{"compound": "V_O–N complex near the a-Al2O3/a-InGaZnO4 interface", "system": "1.5 Å into the amorphous InGaZnO4 from interface 1", "method": "HISS", "remark": "one site in one model; a nearby site is lower; a lower state of another sort isn't counted; a lower structure may be missing; the passivant doesn't stay bonded at the defect; includes a wider rearrangement of the stack; its depth differs with its charge; not checked against measurements", "reaction energy of passivation with N2 as the atomic reservoir, EF at midgap of amorphous InGaZnO4 (negative if exothermic) [eV]": 0.33, "defect passivation energy using NH3 precursor, 3/2 H2 released, mid-gap Fermi level of amorphous InGaZnO4 (negative = energy released) [eV]": 1.56}
{"compound": "V_O–N complex near the a-HfO2/a-InGa3Zn2O8 interface", "system": "0.2 Å into the amorphous HfO2 from interface 1", "method": "HISS", "remark": "one site in one model; includes a wider rearrangement of the stack; a lower structure may be missing; not checked against measurements", "reaction energy of passivation with N2 as the atomic reservoir, EF at midgap of amorphous InGa3Zn2O8 (negative if exothermic) [eV]": -0.92, "defect passivation energy using NH3 precursor, 3/2 H2 released, mid-gap Fermi level of amorphous InGa3Zn2O8 (negative = energy released) [eV]": 0.31}